Computed values

We ran r²SCAN+rVV10 on C26H32N10NiS2 (P-1) and found that its other spins edge below the valence band top is 0.22 eV and its other spins edge above the conduction band bottom is 0.32 eV.
We ran r²SCAN+U on FrCoFeF6 (Imma) and found that its other spins edge below the valence band top is 0.48 eV and its other spins edge above the conduction band bottom is 2.04 eV.
When CeB4O6(OH)2Cl (Cc) is calculated with r²SCAN+U, the other spins edge below the valence band top is 2.11 eV and the other spins edge above the conduction band bottom is 0.88 eV.
When GdWB4 (Pbam) is calculated with DFT (r2SCAN), the other spins edge below the valence band top is 0.30 eV and the other spins edge above the conduction band bottom is 0.04 eV.
When Fe₅V(PO₄)₆ (P1) is calculated with r²SCAN+U, the other spins edge below the valence band top is 0.41 eV and the other spins edge above the conduction band bottom is 0.21 eV.
When KCuP₃O₉ (P1) is calculated with r²SCAN+U, the other spins edge below the valence band top is 0.40 eV and the other spins edge above the conduction band bottom is 2.91 eV.
We ran r²SCAN+U on Sc6NpO12 (R-3) and found that its other spins edge below the valence band top is 0.06 eV and its other spins edge above the conduction band bottom is 0.12 eV.
We ran r²SCAN+rVV10 on AgAlCr₄Te₈ (F-43m) and found that its other spins edge below the valence band top is 0.00 eV and its other spins edge above the conduction band bottom is 0.21 eV.
We ran r²SCAN+rVV10 on Cs₃CeBi₂S₆ (C2/m) and found that its other spins edge below the valence band top is 1.63 eV and its other spins edge above the conduction band bottom is 0.01 eV.
When CaMn₂(P₂O₇)₂ (P1) is calculated with r²SCAN+U, the other spins edge below the valence band top is 0.24 eV and the other spins edge above the conduction band bottom is 2.33 eV.
When RbK₂PuF₆ (P2₁/c) is calculated with r²SCAN+U, the other spins edge below the valence band top is 4.49 eV and the other spins edge above the conduction band bottom is 0.14 eV.
When La₁₀Os₂Br₁₅ (P-1) is calculated with r²SCAN+rVV10, the other spins edge below the valence band top is 0.13 eV and the other spins edge above the conduction band bottom is 0.10 eV.